DFT results

ZrPt2Ag (space group I4/mmm), copper replacing platinum, 1/16 substitution / r2SCAN+SOC / density of states within about 0.4 eV of the Fermi level 0.365 states/eV per atom
Si2GeSn (space group Pmm2), neutral tin vacancy (next to 2 Ge and 2 Sn), 32-site supercell / DFT (LDA) / density of states within about 0.4 eV of the Fermi level 0.189 states/eV per atom
MgIn2GeO6 (space group R3), neutral oxygen vacancy (site 1 of 2), 40-atom supercell, referenced to the pure elements / MACE-MPA-0 (machine-learned potential) / defect formation energy 4.7 eV
Ca4PBr5 (space group C2/m), Sb substituting for P, 1 in 4 / SevenNet-0 (machine-learned potential) / substitution energy 1.0 eV